Formula  Space group  Theory  Remark  ΔH_f [eV/atom]  experimental value
C₂MgPTi₄  P-6m2, #187  DFT-r2SCAN  -  -0.85  -
Cs₂Na₂S₃SeZr  P1, #1  PET-OMat-S (machine-learned potential)  -  -1.36  -
KNaS₂Zn  P3m1, #156  DFT (LDA)  doubtful: it includes the strain energy of another functional's geometry  -0.70  -
C₄GeNbSi₄  Cm, #8  DFT-PBEsol  -  0.12  -
AlGa₃NP₃  Pmm2, #25  DFT-r2SCAN  -  -0.44  -
CdHg₃Se₃Te  Cm, #8  PET-OMAD-S (machine-learned potential)  -  -0.25  -
ZrSn2S2Se4  P3m1  r²SCAN+D3(BJ)  -  -0.89  -
Al₅Co₄Nb  P4/mmm, #123  DFT (LDA)  -  -0.61  -
Ge₂Si₂Sn  Imm2, #44  AM05+SOC  doubtful: it includes the strain energy of another functional's geometry  0.09  -
Ba₂O₄Si  P2₁/m, #11  r²SCAN+D3(BJ)-ATM  -  -3.23  Ba2O4Si (Pnma): formation enthalpy = -2287.8 kJ/mol (298 K)
GaIn₃P₄  R-3m, #166  DFT-HSE06  -  0.00  -
AsRbSr  P4/nmm, #129  DFT-r2SCAN  -  -0.98  -